## α-quartz SiO2 in P3_221
r2SCAN results
remark: doubtful: it includes the strain energy of another functional's geometry
energy relative to the Ima2 structure: -15.67 meV/atom